Q: What does BEEF-vdW give for Hg₃ZnS₂Te₂ in Pmm2, #25 ((001) plane strained biaxially by +2.4%)?
A: The strain energy is 4.022 meV/atom and the avg. in-plane stress (+ = tension) is 0.885 GPa.

Q: What does r2SCAN+D3(BJ) give for TiZrSnS₆ in Cm, #8 ((001) plane strained biaxially by -0.8%)?
A: The strain energy is 0.834 meV/atom and the avg. in-plane stress (+ = tension) is -0.768 GPa.

Task: estimate the PET-OMat-S (machine-learned potential) result for Cs₂Pb₂I₂Cl₃Br in Amm2, #38 (strained +1.8% in shear between [100] and [001]).
Answer: strain energy 0.185 meV/atom and shear component of the stress tensor 0.081 GPa

Q: What does Tersoff (force field) give for ordered Ge₀.₁₂₅Si₀.₈₇₅ in P3m1, #156 ((101̄0) plane strained biaxially by -1%)?
A: The strain energy is 2.439 meV/atom and the avg. in-plane stress (+ = tension) is -1.941 GPa.

Task: estimate the PBEsol result for In₂BP₃ in I4̄m2, #119 ((001) plane strained biaxially by -1%).
Answer: strain energy 1.733 meV/atom and avg. in-plane stress (+ = tension) -1.315 GPa

Task: estimate the PBEsol result for MgInBr₂Cl in P4/mmm, #123 (uniaxial [110] strain of +1%).
Answer: strain energy 0.292 meV/atom and stress along the uniaxial loading direction (positive for tension) 0.375 GPa

Q: What does r²SCAN give for Rb₂K₂SeS in Pmn2₁, #31 ((010) plane strained biaxially by +0.5%)?
A: The strain energy is 0.199 meV/atom and the avg. in-plane stress (+ = tension) is 0.186 GPa.

Q: What does MACE-MPA-0 (machine-learned potential) give for MgCdZnS₃ in P3m1, #156 (-3.6% equibiaxial strain in (0001), other strain components zero)?
A: The strain energy is 26.75 meV/atom and the avg. in-plane stress (+ = tension) is -5.554 GPa.